Computed values

## rhombohedral PtCoO2(0001)/hexagonal AlN(11-20) junction
r2SCAN+rVV10 results
remark: this method failed a lab check: work of separation
ideal work of separation: 4.34 J/m^2

## hexagonal Ti(0001)/cubic CuS2(110) junction
r2SCAN+rVV10 results
ideal work of separation: 4.86 J/m^2
minimum distance across the interface d_min: 2.28 Å
contact potential difference (CPD): -0.63 eV

## orthorhombic TaNi3(100)/cubic AlAs(110) junction
r2SCAN+rVV10 results
remark: this method failed a lab check: work of separation
ideal work of separation: 2.49 J/m^2

## tetragonal MoO2(001)/cubic Lu2O3(100) junction
r2SCAN+rVV10 results
remark: this method failed a lab check: work of separation
ideal work of separation: 1.76 J/m^2

## Ti(0001) on C-ended Ti3AlC(111) (antiperovskite structure)
r2SCAN+rVV10 results
ideal work of separation: 5.15 J/m^2
adhesion energy W_ad (capped at twice the metal's surface energy): 4.81 J/m^2
angle of contact: 0 deg
interfacial spacing d: 1.15 Å

## tetragonal SeO2(100)/orthorhombic SrCaSi(001) junction
r2SCAN+rVV10 results
ideal work of separation: 4.39 J/m^2
minimum distance across the interface d_min: 2.14 Å
interfacial dipole energy: 4.02 eV

## hexagonal ThIr5(0001)/hexagonal TaB2(0001) junction
r2SCAN+rVV10 results
ideal work of separation: 6.49 J/m^2
minimum distance across the interface d_min: 2.62 Å
contact potential difference (CPD): 0.51 eV

## hexagonal WC(11-20)/rhombohedral CaPtF6(01-12) junction
r2SCAN+rVV10 results
remark: this method failed a lab check: work of separation
ideal work of separation: 2.94 J/m^2

## orthorhombic YScO3(110)/monoclinic Nb2O5(100) junction
r2SCAN+rVV10 results
ideal work of separation: 1.92 J/m^2
minimum distance across the interface d_min: 1.99 Å
interfacial dipole energy: -2.07 eV

## tetragonal MoO2(001)/monoclinic TaAs2(20-1) junction
r2SCAN+rVV10 results
ideal work of separation: 1.77 J/m^2
minimum distance across the interface d_min: 2.17 Å
contact potential difference (CPD): -0.96 eV

## cubic PtAl(100)/cubic Ho2O3(100) junction
r2SCAN+rVV10 results
remark: this method failed a lab check: work of separation
ideal work of separation: 1.25 J/m^2

## hexagonal Ti2AlC(0001)/tetragonal MoO2(101) junction
r2SCAN+rVV10 results
ideal work of separation: 4.14 J/m^2
minimum distance across the interface d_min: 1.93 Å